Computed values

We ran r2SCAN+rVV10 on RaCsSb (Pnma) and found that its density is 5.38 g cm⁻³ and its cohesive energy per atom is 2.69 eV per atom.
When Be2B3P7O24 (P2/c) is calculated with r2SCAN+rVV10, the density is 2.98 g cm⁻³, the formation energy ΔE_cp relative to the most competing phases is 22 meV per atom and the cohesive energy per atom is 5.84 eV per atom.
We ran DFT-r2SCAN on AuRbH2 (R-3m) and found that its density is 4.75 g cm⁻³ and its cohesive energy per atom is 2.48 eV per atom.
When PbPo (Fm-3m) is calculated with r2SCAN+rVV10, the density is 9.54 g cm⁻³, the formation energy ΔE_cp relative to the most competing phases is -143 meV per atom and the cohesive energy per atom is 3.11 eV per atom. Experiment gives it a density of 9.6 g/cm³ (halite).